With r2SCAN+U, we obtain for LiSm2FeO6 in R-3, no. 148 a Vzz at the O nucleus of 8.00 ×10²¹ V/m², an EFG asymmetry parameter η at the O site of 0.28, a magnitude of e²qQ/h at the O site of 4.95 MHz and a highest ν_NQR(O) of 1.46 MHz.

With DFT (r2SCAN), we obtain for Pa2O2Se in P-3m1, no. 164 a Vzz at the O nucleus of 0.25 ×10²¹ V/m², an EFG asymmetry parameter η at the O site of 0.04, a magnitude of e²qQ/h at the O site of 0.154 MHz, a highest ν_NQR(O) of 0.046 MHz, a Vzz at the Se nucleus of 3.25 ×10²¹ V/m² and an EFG asymmetry parameter η at the Se site of 0.09.

With r2SCAN+rVV10, we obtain for Li2AmBr6 in P-31m a Vzz at the Li nucleus of 0.00 ×10²¹ V/m², a Vzz at the Br nucleus of 15.4 ×10²¹ V/m², an EFG asymmetry parameter η at the Br site of 0.16, a magnitude of e²qQ/h at the Br site of 115 MHz and a highest ν_NQR(Br) of 57.6 MHz.

Calculations on NaCuHfTeSe2 in Cmcm with DFT (r2SCAN) yield a Vzz at the Te nucleus of -5.12 ×10²¹ V/m², an EFG asymmetry parameter η at the Te site of 0.44, a Vzz at the Se nucleus of 6.63 ×10²¹ V/m² and an EFG asymmetry parameter η at the Se site of 0.72.